With r2SCAN+rVV10 with HSE06 band edges, we obtain for hexagonal NbSe₂(0001)/SiC(110) (F-43m) (remark: this method failed a lab check: a barrier's change between two metals on one substrate) an n-type barrier height of 1.01 eV and a p-type barrier height of 1.22 eV.